According to DSH, O substituting for F in Li2TiF6 in P-31m (16.7% O) has a calculated gap between the highest occupied and lowest unoccupied levels of 7.112 eV, a total spin magnetic moment of the cell of 1 μ_B and a largest on-site spin moment of 0.792 μ_B.
At the N12 level, Ba2LaRuO6 in P-1 (remark: not the ground state) shows a calculated gap between the highest occupied and lowest unoccupied levels of 0.192 eV.
According to WC, neutral fluorine in an interstitial position in Si<sub>7</sub>CGe<sub>6</sub> in R3 (28-site supercell) has a calculated gap between the highest occupied and lowest unoccupied levels of 0.000 eV.
At the PBEsol level, a neutral F interstitial in ZnPo in F-43m (32-atom cell) shows a calculated gap between the highest occupied and lowest unoccupied levels of 0.000 eV.
At the HSE06 level, a manganese-on-silicon substitution in Zn<sub>2</sub>SiO<sub>4</sub> in I-42d (site fraction 1/4) shows a calculated gap between the highest occupied and lowest unoccupied levels of 2.005 eV, a total spin magnetic moment of the cell of 3 μ_B and a largest on-site spin moment of 2.790 μ_B.
At the HSE06 level, a tellurium-on-iodine substitution in NaICl<sub>2</sub> in R-3m (site fraction 1/7) shows a calculated gap between the highest occupied and lowest unoccupied levels of 1.031 eV, a total spin magnetic moment of the cell of 1 μ_B and a largest on-site spin moment of 0.611 μ_B.
According to DD-r2SCANH, a neutral chlorine interstitial in SnClBr in Pnma (24-site supercell) has a calculated gap between the highest occupied and lowest unoccupied levels of 0.000 eV.
According to LDA, MgAg<sub>2</sub>SnTe<sub>4</sub> in I-42m has a calculated gap between the highest occupied and lowest unoccupied levels of 0.000 eV.